Computed values

formula; system; theory; remark; result
amorphous Si3N4 with 4.3 NH2 and 4.3 NH per nm²; etch step (*N)3Si(NH2) + HF(g) + NH3(g) → (*N)3SiF + NH3(g) + NH3(g) (HF replacing NH2, with NH3 as the proton's relay), at the Si that starts bonded to N at 1.73, N at 1.73, N at 1.79 and N at 1.79 Å, whose 1.73 Å bond breaks, 1.16 nm² cell; HSE06-D3(BJ)//r2SCAN+rVV10; "r2SCAN+rVV10 missed its lab check on barriers; its edge-sharing tetrahedra may be unusually reactive; one patch of a glass that a learned potential made; one site of one small amorphous model; the surface is metastable, as it has a lower form"; "relative TS energy (separated reactants = 0) -0.25 eV; transition-state energy relative to the adsorbed products 1.37 eV"
BPSG with an atomic ratio B:P:Si = 3:2:14 (modeled as Si28B6P4O75); reaction Si-O + CH3OH → Si-OCH3 + H-O of one molecule with one Si-O bond, representative scissile bond of 1.61 Å, attacked Si center 4-fold coordinated by O, departing O 2-fold by Si with a bond angle of 137°; rev-vdW-DF2 on r2SCAN+rVV10 geometries; "barely checked against measurements; the glass is a bond-switching model; probably about 0.2 eV too low, to judge by coupled cluster on molecules; the highest of 2 saddles"; "ETS (vs. free gas + empty glass) 1.77 eV; ETS − E(lowest state of the molecule beside the bond) 1.52 eV"
ZrSiO4 (amorphous); reaction Si-O + NH3 → Si-NH2 + H-O of one molecule with one Si-O bond, at one 1.67 Å bond chosen for a low-energy saddle point, where the Si under attack has 4 O neighbours and the leaving O has 1 Si and 2 Zr, its other bonds lying at 98° and 105° to this one; r2SCAN+rVV10; "barely checked against measurements; a learned potential made the glass; other bonds change too; probably about 0.2 eV too low, to judge by coupled cluster on molecules; the search is unsure in glasses with a metal; a higher saddle may lie on the way"; ETS (vs. free gas + empty glass) 0.04 eV
GeSe (amorphous); reaction Ge-Se + HF → Ge-F + H-Se of one molecule with one Ge-Se bond, one scissile bond of 2.55 Å selected for a low-lying transition state, with 2 Se around the target Ge and 2 Ge around the leaving Se, whose other bond is at 107° to it; r2SCAN+rVV10; "barely checked against measurements; a learned potential made the glass; probably about 0.2 eV too low, to judge by coupled cluster on molecules; the attacked bond doesn't fully break"; "ETS (vs. free gas + empty glass) 0.27 eV; ETS − E(lowest state of the molecule beside the bond) 0.64 eV"